crystal & symmetry & case & theory & remark & result \\
\hline
single Cr adatom on freestanding graphene with a six-atom vacancy where one complete ring is removed & - & where it lands & r2SCAN+rVV10 & this method missed its lab check & distance from the sheet's mid-plane 0.00 Å \\
bond scission of adsorbed CH₂C(O)CHC(CH₂)O that gives CH₂C(O)CHC(CH)O* and H* on cobalt (0001) & - & - & rev-vdW-DF2 & this method missed its lab check & activation barrier from the adsorbed reactant 0.79 eV \\
solid Al2(C7H13N2)2(Me)4 (C7H13N2 has SMILES CC(C)[N-]C1=NCCC1) & - & molecular crystal, space group P21/c, 2 formula units per primitive cell & rev-vdW-DF2 & this method missed its lab check on differences between like compounds; melting and decomposition are ignored; this method overstates metal-organics' vapor pressures, on average over tenfold; this functional's sublimation energies depend on the pseudopotentials & log10 of the vapor pressure in Pa (25 °C) -2.3; log10 of the vapor pressure in Pa (50 °C) -0.7; log10 of the vapor pressure in Pa (100 °C) 1.9; log10 of the vapor pressure in Pa (150 °C) 3.8; sublimation temperature at a vapor pressure of 1 Torr 379 K \\
α-quartz SiO2 & P3221 & Al on Si's site, net spin 1 μB at charge 0 and 0 μB at charge -1 & HISS & such values missed their lab check & relaxation energy (charge 0, from the geometry of charge -1) 1.22 eV; Huang Rhys factor (charge 0, from the geometry of charge -1) 24; effective phonon energy (charge 0, along the 0/-1 configuration coordinate) 42 meV; relaxation energy (charge -1, from the geometry of charge 0) 1.77 eV; Huang Rhys factor (charge -1, from the geometry of charge 0) 29; effective phonon energy (charge -1, along the 0/-1 configuration coordinate) 54 meV \\